DFT results

BCeNi4 (P6/mmm), without spin polarization
functional: DFT-r2SCAN
modulus of elasticity in shear: 77 GPa
Young's modulus E: 202 GPa